Calculated properties

- Si(001)-2×1 with all other surface sites capped by H, gain peak (mostly the O-H stretch of OH bonded to Ge) in the infrared difference spectrum (after less before, reacting groups only, field normal to the surface, 20 cm-1 line width) of the step H2O(g) → OH* + H* (at the two atoms of one dimer (bare Ge and bare Ge)), 2.4 nm² supercell: r2SCAN+rVV10 (remark: the product may have lower forms) harmonic wavenumber 3780 cm-1